* BaCaGeS4 in No. 11, Br-on-S substitution (BrS) (site 1 of 3), on 1 of 16 sublattice sites: TASK net magnetic moment of the simulation cell (spin only) 1 μ_B, maximum spin magnetic moment on a single atom 0.328 μ_B
* WMo3S3Se5 in No. 6, Sb-on-Se substitution (SbSe) (site 4 of 5), on 1 of 10 sublattice sites: r2SCAN+D3(BJ)-ATM (remark: doubtful: the moment doesn't fit the electron count, so bands are partly filled on this k-mesh) net magnetic moment of the simulation cell (spin only) 0.654 μ_B, maximum spin magnetic moment on a single atom 0.152 μ_B
* MnHgC4N4S4 in P1, neutral N vacancy, 28-atom cell: r2SCAN+rVV10 net magnetic moment of the simulation cell (spin only) 7 μ_B, maximum spin magnetic moment on a single atom 4.115 μ_B
* zinc-blende InSb in F-43m, Ta substituting for In, 1 in 16: optB88-vdW (remark: doubtful: the moment doesn't fit the electron count, so bands are partly filled on this k-mesh) net magnetic moment of the simulation cell (spin only) 1.752 μ_B, maximum spin magnetic moment on a single atom 0.950 μ_B
* Cd5ZnS5Te in No. 156, Ga-on-Cd substitution (GaCd) (site 1 of 5), on 1 of 20 sublattice sites: B3LYP (remark: doubtful) net magnetic moment of the simulation cell (spin only) 0.000 μ_B, maximum spin magnetic moment on a single atom 0.000 μ_B
* magnesium telluride (MgTe) in No. 216, Sn-on-Te substitution (SnTe), on 1 of 27 sublattice sites: r2SCAN+D3(BJ)-ATM net magnetic moment of the simulation cell (spin only) 2 μ_B, maximum spin magnetic moment on a single atom 0.605 μ_B
* Bi3InO6 in R-3, As substituting for O (4-fold site), 1 in 24: r2SCAN+D3(BJ)-ATM net magnetic moment of the simulation cell (spin only) 1 μ_B, maximum spin magnetic moment on a single atom 0.370 μ_B
* Sr2Zn2Sb2O in P63/mmc, neutral Sr interstitial, 42-atom cell: B1WC (remark: doubtful) net magnetic moment of the simulation cell (spin only) 0.000 μ_B